{"compound": "K1 O6 Ta2 Tl1", "space_group": "Fm-3m, cubic", "method": "DFT (r2SCAN)", "compression modulus [GPa]": 209}
{"compound": "As1 Te2 Th1", "space_group": "Cmcm, orthorhombic", "method": "r2SCAN+rVV10", "spectral bandwidth of optical hyperbolicity [eV]": 1.17, "C*": 2, "lightness L*": 72, "color coordinate a*": 1, "yellowness (b*)": 1, "plasma energy (minimum over polarisation directions) [eV]": 1.45}
{"compound": "O6 Sn3 Zn1", "space_group": "Ia-3, cubic", "method": "r2SCAN, from the optical spectrum", "conduction-electron plasma energy [eV]": 2.19}
{"compound": "C2 N1 O2 Y6", "space_group": "C2/m, monoclinic", "method": "DFT (r2SCAN)", "compression modulus [GPa]": 121}
{"compound": "Nb1 Sb1 Si1", "space_group": "P4/nmm, tetragonal", "method": "DFT (r2SCAN)", "compression modulus [GPa]": 142}
{"compound": "Ca1 Li1 O6 Ta1 Ti1", "space_group": "P21, monoclinic", "method": "DFT (r2SCAN)", "formation energy [eV per atom]": -3.19}
{"compound": "tetragonal scheelite BiVO4", "space_group": "I41/a", "system": "temperature: 900, bands: hse06, carriers: electrons, doping: 19", "method": "strained cells' stresses (r2SCAN)", "longitudinal (P-wave) modulus fed into AMSET [GPa]": 198}
{"compound": "CeCmO4", "space_group": "I41/amd, tetragonal", "method": "DFT (r2SCAN)", "density [g/cc]": 9.44, "signed distance to the hull of all other phases (positive above) [meV/atom]": 8, "crystal binding energy relative to isolated atoms [eV per atom]": 6.55}
{"compound": "Bi7 Mo7 O30", "space_group": "R3, rhombohedral", "method": "r2SCAN+U", "remark": "the magnetic order is undecided", "site magnetic moment (max.) [μ_B]": 1.74, "spontaneous magnetization [T]": 0.06, "energy gain of the FM state over the most stable alternative spin configuration [meV per magnetic atom]": 0.0}
{"compound": "Au1 Ba1 Pt2(10-17)", "space_group": "R-3m, rhombohedral", "method": "DFT-PBEsol", "surface formation energy [J/m2]": 0.96}
{"compound": "Ca1 S2 Tl2", "space_group": "R-3m, rhombohedral", "method": "rev-vdW-DF2", "calculated E_gap [eV]": 1.14}
{"compound": "ScHfIrPtSb2", "space_group": "R3m", "system": "gap: G0W0, wavelength: 365, period: 100, width: 30, height: 150", "method": "Meep, on r2SCAN with the gap of G0W0@r2SCAN", "wire-grid extinction ratio (ER) at λ = 365 nm [dB]": 45.5, "transmission of the wire grid at 365 nm [%]": 61}
{"compound": "Al3 B1 C1", "space_group": "P63cm, hexagonal", "method": "DFT (r2SCAN)", "TD-DFT optical penetration depth δp at λ = 30.4 nm [nm]": 97.7, "TD-DFT optical penetration depth δp at λ = 58.4 nm [nm]": 36.2, "30.4 nm reflectivity calculated with time-dependent DFT [%]": 0.38, "58.4 nm reflectivity calculated with time-dependent DFT [%]": 8.7}
{"compound": "Sb2 Zn1", "space_group": "P43212, tetragonal", "method": "r2SCAN+rVV10", "elastic shear modulus [GPa]": 30, "elastic modulus [GPa]": 74}
{"compound": "O3 Sb1 V1", "space_group": "R-3, rhombohedral", "system": "temperature: 300", "method": "Boltzmann equation in r2SCAN+rVV10", "remark": "without scattering by spins", "r2SCAN BTE lattice thermal conductivity at 300 K, averaged over x, y and z [W m-1 K-1]": 17.55}
{"compound": "Ge1 Mg1 Mn1", "space_group": "P4/nmm, tetragonal", "method": "DFT (r2SCAN)", "density [g/cc]": 4.79, "signed distance to the hull of all other phases (positive above) [meV/atom]": -36, "crystal binding energy relative to isolated atoms [eV per atom]": 3.24, "D(EF) [per eV per atom]": 0.29}
{"compound": "ZnSc8Hf7N16", "space_group": "R-3m", "system": "(10-14) surface", "method": "DFT (r2SCAN)", "surface formation energy [J/m2]": 1.53}
{"compound": "Ra1 S3 Ti1", "space_group": "P63/mmc, hexagonal", "method": "r2SCAN+rVV10", "density [g/cc]": 5.18, "signed distance to the hull of all other phases (positive above) [meV/atom]": 8, "crystal binding energy relative to isolated atoms [eV per atom]": 5.12, "D(EF) [per eV per atom]": 0.05}
{"compound": "Cu2 Rb1 Sb1 Se4", "space_group": "P3121, trigonal", "method": "DFT (r2SCAN)", "magnetization M [μB/atom]": 0.00}
{"compound": "WSeS", "space_group": "P-6m2", "method": "r2SCAN+rVV10", "compression modulus [GPa]": 56}
{"compound": "CoSbSe", "space_group": "P213", "system": "carriers: both", "method": "hybrid DFT (HSE06)", "HSE06 minimum same-k energy spacing from the lowest conduction band to the next near the conduction band minimum (up to 5 eV) [eV]": 0.00, "smallest principal hole effective mass (HSE06) [m0]": 0.36, "maximum effective mass of holes over all directions with the HSE06 hybrid functional [m0]": 0.36, "assured hole density-of-states effective mass (HSE06) [m0]": 1.26, "hole Fermi surface complexity factor (HSE06)": 6.5, "assured hole complexity factor calculated with the HSE06 hybrid functional": 6.5}
{"compound": "GaO(OH) (gallium oxide hydroxide)", "space_group": "R3m, rhombohedral", "method": "DD-r2SCANH with spin-orbit coupling", "calculated E_gap [eV]": 7.28, "experimental value": "GaO(OH) (α, orthorhombic, Pnma): optical gap = 5.27 eV (direct allowed, sol-gel film on quartz annealed at 300 C, UV-VIS absorption)"}
{"compound": "Li1 S4 Sb4 Se4", "space_group": "F-43m, cubic", "method": "r2SCAN+rVV10", "density [g/cc]": 4.93, "signed distance to the hull of all other phases (positive above) [meV/atom]": 63, "crystal binding energy relative to isolated atoms [eV per atom]": 3.12, "D(EF) [per eV per atom]": 0.39}
{"compound": "O2 Sb2 Sr5", "space_group": "Ima2, orthorhombic", "method": "hybrid DFT (HSE06)", "hole Fermi surface complexity factor (HSE06)": 1.6, "smallest principal hole effective mass (HSE06) [m0]": 0.25, "maximum effective mass of holes over all directions with the HSE06 hybrid functional [m0]": 3.42, "smallest HSE06-calculated vertical energy distance from the hole band to the next band near the VB edge [eV]": 0.13, "assured hole complexity factor calculated with the HSE06 hybrid functional": 1.6, "assured hole density-of-states effective mass (HSE06) [m0]": 0.51}
{"compound": "MgPo (magnesium polonide)", "space_group": "R-3m, rhombohedral", "method": "DFT (r2SCAN)", "magnetization M [μB/atom]": 0.00}
{"compound": "Al2 O5 Si1", "space_group": "Pnnm, orthorhombic", "system": "temperature: 300, mass of: O, mass: 4.0", "method": "Boltzmann equation in r2SCAN, with O's mass set to 4", "average lattice thermal conductivity at 300 K (BTE, r2SCAN) with the atomic mass of one element changed [W m-1 K-1]": 20.45, "lattice thermal conductivity along the most conductive direction at 300 K (BTE, r2SCAN, atomic mass of one element changed) [W m-1 K-1]": 25.54, "lowest directional κL at 300 K (r2SCAN, phonon BTE, mass of one element altered) [W m-1 K-1]": 14.24, "r2SCAN-BTE phonon thermal conductivity anisotropy factor (highest/lowest direction) at 300 K after changing the atomic mass of one element": 1.79, "isotopically pure average lattice thermal conductivity at 300 K (r2SCAN, BTE, one element's mass changed) [W m-1 K-1]": 20.55, "mean relative phonon linewidth at 300 K (BTE, r2SCAN, one element's mass changed) [%]": 1.60}
{"compound": "Ag1 Mn4 O8", "space_group": "P2/m, monoclinic", "method": "hybrid DFT (HSE06)", "calculated E_gap [eV]": 1.67}
{"compound": "Al2 F2 Mg3 O10 Si2 Sr1", "space_group": "C2, monoclinic", "method": "hybrid DFT (HSE06)", "V/N [Å^3/atom]": 11.7}
{"compound": "BeMoO4", "space_group": "F-43m", "method": "DFT-PBEsol", "formation energy [eV per atom]": -2.25}
{"compound": "ordered Mg0.5Zn0.5Te", "space_group": "Pna21, orthorhombic", "system": "temperature: 300", "method": "hybrid DFT (HSE06)", "lattice thermal conductivity along the most conductive direction at 300 K from the Boltzmann transport equation with HSE06 [W m-1 K-1]": 11.50, "directionally averaged lattice thermal conductivity κL of the isotopically pure crystal at 300 K from the HSE06 phonon BTE [W m-1 K-1]": 10.61, "4ph share of the total scattering rate of heat-carrying phonons at 300 K (HSE06 phonon BTE) [%]": 17.3, "phonon mean free path at 50% cumulative lattice thermal conductivity at 300 K (BTE, HSE06) [nm]": 307.7, "a-axis lattice thermal conductivity at 300 K (BTE, HSE06) [W m-1 K-1]": 9.55, "HSE06-BTE κl ∥ b at 300 K [W m-1 K-1]": 9.92}
{"compound": "Ag1 Sb3 Sn2", "space_group": "Cc, monoclinic", "method": "r2SCAN+rVV10, with independent particles", "imaginary part of the film's refractive index at 193 nm": 1.97, "Re(ñ) of the film at 193 nm": 0.90, "thickness for OD 3 at 193 nm [nm]": 58}
{"compound": "Cs4 Ga2 Hg3 In2 Te12 Zn1", "space_group": "C2/c, monoclinic", "method": "hybrid DFT (HSE06)", "calculated E_gap [eV]": 1.78}